Simulation summary

Crystal  Theory  Remark  Transition-state energy relative to the gas-phase reactant [eV]
Si3H8* → SiH3SiH2* + SiH3* step on the Ni/Si-terminated NiSi(010) slab (bulk axes ordered b < a < c)  optB88-vdW//rev-vdW-DF2  the same calculation in rev-vdW-DF2 missed its lab check  -0.60